Computed values

Q: What does DFT-r2SCAN give for Zr₆MoZn₅ (Cmmm)?
A: The L* is 79, the color coordinate a* is -1, the b* value is 2 and the metric chroma C*_ab is 2.

Task: estimate the r2SCAN+rVV10 result for Cs₂RbTbCl₆ (P2₁/c) (remark: 4f levels left out).
Answer: energy above the convex hull 15 meV atom⁻¹ and mass per unit volume 3.39 g/cm^3

Task: estimate the DFT-r2SCAN result for Y2Ir3ZnSi4 (P-4m2).
Answer: Y 4d PDOS at E_F (states/eV/Y atom) 0.58, Ir 5d PDOS at E_F (states/eV/Ir atom) 0.51, Zn 3d PDOS at E_F (states/eV/Zn atom) 0.021 and Si 3p PDOS at E_F (states/eV/Si atom) 0.31

Task: estimate the DFT-r2SCAN result for Ca₃Pd₇Ga₄ (C2/m).
Answer: L* 80, color coordinate a* 1, b* value 4 and metric chroma C*_ab 4

Task: estimate the DFT-r2SCAN result for Sc2ZrNi2 (P4/mbm).
Answer: abs. cross section per particle volume (small sphere in water, 400–700 nm) 14 μm²/μm³ and abs. cross section per particle volume (small sphere in water, 700–1350 nm) 5.3 μm²/μm³

Task: estimate the r2SCAN+rVV10 result for PuS₂I₂ (C2/m).
Answer: largest sphere-integrated spin magnetic moment 4.19 μB

Q: What does DFT-r2SCAN give for Sc₃AgAl₃Sn₂ (P-62m) (remark: metallic, and in good metals electrons carry most of the heat)?
A: The bulk modulus divided by modulus of rigidity is 2.04, the compressional wave velocity is 5.23 km s⁻¹, the v_t is 2.85 km s⁻¹, the Debye-averaged speed of sound is 3.18 km s⁻¹, the Debye characteristic temperature is 348 K and the lower limit of lattice thermal conductivity is 0.82 W m-1 K-1.

Task: estimate the r2SCAN+rVV10 result for Cs₄PbCl₆ (R-3c).
Answer: conduction-band effective mass parallel to the ab plane 1.1 m_e and electron effective mass along [001] 0.91 m_e

Task: estimate the DFT-r2SCAN result for VMn₄Ga (C2/m).
Answer: formation energy from the elements -0.19 eV per atom

Q: What does DFT-r2SCAN give for K₃VO₂S₂ (P2₁/c)?
A: The bandgap pressure coefficient α_P is 8.8 meV/GPa, the calculated V(dE_g/dV) is -0.19 eV, the calculated rate of change of the minimum vertical gap with the natural logarithm of volume is -0.19 eV and the bulk modulus of elasticity is 21.7 GPa.

Q: What does DFT-r2SCAN give for HfTiW (Imma)?
A: The Hf 5d PDOS at E_F (states/eV/Hf atom) is 1.84, the Ti 3d PDOS at E_F (states/eV/Ti atom) is 1.55 and the W 5d PDOS at E_F (states/eV/W atom) is 0.65.

Q: What does DFT-r2SCAN give for SrCu₂GaAl (P4/nmm)?
A: The plasma frequency ω_p is 5.46 eV, the square root of the mean-square Fermi velocity is 6.88 ×10⁵ m/s, the figure of merit ρ_0λ is 12.0 ×10⁻¹⁶ Ω m², the smallest principal plasma frequency is 4.41 eV, the ħω_p (max) is 5.92 eV and the resistivity × MFP along the best axis is 9.94 ×10⁻¹⁶ Ω m².

Q: What does DFT-r2SCAN give for La₃Au₈Sn₃ (C2/m)?
A: The average volume of lanthanum atoms by Bader partitioning is 22.1 Å^3, the average volume of gold atoms by Bader partitioning is 24.0 Å^3 and the average volume of tin atoms by Bader partitioning is 21.0 Å^3.

Q: What does DFT-r2SCAN give for Na₂CdRhF₈ (Cmmm)?
A: The average Na Bader charge is 0.91 e, the average Cd Bader charge is 1.49 e, the average Rh Bader charge is 2.03 e and the average F Bader charge is -0.67 e.

Q: What does r2SCAN+rVV10 give for KLiPtBr₆ (P312)?
A: The electron effective mass m* is 4.20 m_e.

Q: What does DFT-r2SCAN give for MgNiPtIn (F-43m)?
A: The Ni 3d electron count per atom (filled states) is 9.1, the nickel 3d band centre (filled states only, Fermi level at zero) is -1.46 eV, the Pt 5d electron count per atom (filled states) is 9.2, the platinum 5d band centre (filled states only, Fermi level at zero) is -3.62 eV, the In 5s electron count per atom (filled states) is 1.3 and the indium 5s band centre (filled states only, Fermi level at zero) is -6.76 eV.

Q: What does r2SCAN+rVV10 give for Ba₂Pd₄Bi₃Sb (P-4m2)?
A: The average volume of barium atoms by Bader partitioning is 26.8 Å^3, the average volume of palladium atoms by Bader partitioning is 22.9 Å^3, the average volume of bismuth atoms by Bader partitioning is 27.9 Å^3 and the average volume of antimony atoms by Bader partitioning is 27.1 Å^3.

Task: estimate the DFT-r2SCAN result for NaCaP₃O₉ (P-1).
Answer: m_e* (DOS) 0.53 m_e, N_C (300 K) 9.7e+18 cm^-3, energy separation between the two lowest conduction bands 1.63 eV, hole mass 6.2 m_e, hole DOS mass m_dh 7.5 m_e and VB effective density of states at 300 K 5.1e+20 cm^-3

Q: What does DFT-r2SCAN give for the 99Ru Mössbauer spectrum of LaRuZn4 (Cmmm)?
A: The Ru isomer shift relative to Ru metal is -0.31 mm/s, the signed quadrupole coupling constant (QCC) of Ru is 1.42 mm/s, the Ru-site V_zz is 18.3 ×10²¹ V/m² and the Ru-site field-gradient asymmetry parameter is 0.47.

Q: What does DFT-r2SCAN give for Pt₅Cu (Cmmm)?
A: The average Pt Bader charge is -0.10 e and the average Cu Bader charge is 0.50 e.

Task: estimate the r2SCAN+U+rVV10 result for LiTlMnCl6 (P312).
Answer: formation energy from the elements -1.36 eV per atom

Q: What does r2SCAN+U+rVV10 give for Mn₂Sb₃O₆Cl (P2/c)?
A: The formation energy from the elements is -1.67 eV per atom.

Q: What does DFT-HSE06 give for Cs₂KCuF₆ double perovskite?
A: The calculated VBM–CBM gap is 4.32 eV.

Q: What does DFT-r2SCAN give for Ag₂(NH₃)(N₅)₂ (P2₁/c)?
A: The modulus of rigidity (G) is 8.0 GPa, the Young's modulus is 21.5 GPa, the ν is 0.34, the mass per unit volume is 3.21 g/cm^3, the bulk modulus of elasticity is 19.5 GPa and the universal elastic anisotropy index is 1.7.

Q: What does r2SCAN+U+rVV10 give for Na₃Li₃CoBr₈ (R-3m)?
A: The m_e* (DOS) is 18 m_e, the N_C (300 K) is 1.9e+21 cm^-3, the energy separation to the next conduction band of the same spin is 0.40 eV, the hole mass is 2.2 m_e, the hole DOS mass m_dh is 3.1 m_e and the VB effective density of states at 300 K is 1.4e+20 cm^-3.

Task: estimate the DFT-r2SCAN result for Y₂NiPtC (P4/mmm).
Answer: interband imaginary permittivity ε″ at 0.5 eV 36, interband imaginary permittivity ε″ at 0.75 eV 20, interband imaginary permittivity ε″ at 1 eV 16, interband imaginary permittivity ε″ at 1.25 eV 14, interband imaginary permittivity ε″ at 1.5 eV 18 and interband imaginary permittivity ε″ at 2 eV 18

Q: What does DFT-r2SCAN give for CaPdIn₃ (Pnma)?
A: The worst-axis ρ_0λ is 45.3 ×10⁻¹⁶ Ω m².

Task: estimate the DFT-r2SCAN result for NaBiCu₂O₄ (P4/nmm).
Answer: first-neighbor distance r(Cu–O) 1.94 Å, first-neighbor distance r(Bi–O) 2.17 Å and first-neighbor distance r(Na–O) 2.27 Å

Task: estimate the DFT-r2SCAN result for BaAg6Si2 (P4/mmm).
Answer: Ba 5d PDOS at E_F (states/eV/Ba atom) 0.36, Ag 4d PDOS at E_F (states/eV/Ag atom) 0.046 and Si 3p PDOS at E_F (states/eV/Si atom) 0.40

Q: What does DFT-r2SCAN give for V₃W₅ (Im-3m) (remark: metallic, and in good metals electrons carry most of the heat)?
A: The Wiedemann–Franz electronic thermal conductivity at 300 K is 150 W m-1 K-1, the bulk modulus divided by modulus of rigidity is 2.77, the compressional wave velocity is 5.23 km s⁻¹, the v_t is 2.58 km s⁻¹, the Debye-averaged speed of sound is 2.90 km s⁻¹, the Debye characteristic temperature is 352 K and the lower limit of lattice thermal conductivity is 0.96 W m-1 K-1.

Q: What does DFT-r2SCAN give for Sr2Ni5Cu5 (Pmmm)?
A: The Sr 4d PDOS at E_F (states/eV/Sr atom) is 0.22, the Ni 3d PDOS at E_F (states/eV/Ni atom) is 0.93 and the Cu 3d PDOS at E_F (states/eV/Cu atom) is 0.13.

Q: What does r2SCAN+rVV10 give for KNaThCl₆ (P-31c)?
A: The Na NQCC (absolute value) is 0.153 MHz, the highest zero-field quadrupole resonance frequency of the Na nuclei is 0.076 MHz, the Th-site V_zz is 4.13 ×10²¹ V/m², the Th-site field-gradient asymmetry parameter is 0.00, the Th NQCC (absolute value) is 310 MHz and the highest zero-field quadrupole resonance frequency of the Th nuclei is 93.1 MHz.